DFT-PBEsol run on SnNi₃ (space group P6₃/mmc) (remark: doubtful) finished: density of states within about 0.2 eV of the Fermi level = 0.640 states/eV per atom
SevenNet-l3i5 (machine-learned potential) run on ZrHfS₃Te (space group Cm) (remark: doubtful: it includes the strain energy of another functional's geometry) finished: energy of formation = -1.4 eV per atom
DFT-PBEsol run on Ge5SiC2 (space group P3m1), (11-20) surface, 9.0 Å film finished: electron affinity = 4.4 eV
HSEsol run on (010) TiZrPb₂O₆ surface (space group Amm2), 8.0 Å thick film finished: calculated smallest direct gap = 3.860 eV
DFT-PBE run on Mo3ReS8, sheet finished: lattice constant a = 6.333 Å, lattice constant b = 11.08 Å, mean distance to the nearest neighbour = 2.402 Å, height between the outermost atoms = 3.254 Å, mean distance from Mo to its 6 nearest neighbours = 2.416 Å
GW (G0W0 from PBE) run on ordered Sn₀.₂₅Si₀.₇₅O₂ (space group C2/m) finished: calculated band gap = 5.7 eV
DFT-PBEsol run on (110) MoTiSi₄ surface (space group F222), 4.0 Å thick film finished: surface energy = 2.1 J/m²
HSEsol run on B-Ta2O5 (space group C2/c), (001) surface, 5.4 Å film finished: calculated band gap = 4.1 eV [measured: bulk Ta2O5 (phase not stated): band gap 4.2 eV (300 K)]
PBE+D3 run on (010) SnBaS₂ surface (space group P2₁/c), 12.0 Å thick film finished: electron affinity = 1.8 eV
DFT-r2SCAN run on LuRbO₂ (space group R3̄m), neutral O vacancy, 28-atom supercell, referenced to the pure elements finished: defect formation energy = 7.1 eV
DFT-r2SCAN run on (010) SnPbS₂ surface (space group Amm2), 8.2 Å thick film finished: ionization potential = 5.4 eV
GLLB-SC run on Sn3Ge5S4Se4 (space group Pm) (remark: doubtful: differences from other cells or methods may come from unequal k-meshes, smearings or other settings) finished: mean electron mass = 0.44 electron masses
PET-OMat-S (machine-learned potential) run on FeI2 (space group P-3m1), In substituting for Fe, 1 in 8 (remark: doubtful: it includes the strain energy of another functional's geometry) finished: substitution energy = -1.2 eV
DFT-PBE run on (112̄0) FeNi surface (space group P6̄m2), 6.2 Å thick film finished: density of states within about 0.2 eV of the Fermi level = 1.010 states/eV per atom, largest spin moment on one atom = 3.075 μB
DFT-PBEsol run on In₃PAsSb (space group P3m1) finished: bulk modulus = 53 GPa
DFT-PBE run on ZrTaC2 (space group R-3m), neutral Ta vacancy, 28-atom cell, from the pure elements finished: defect formation energy = 6.3 eV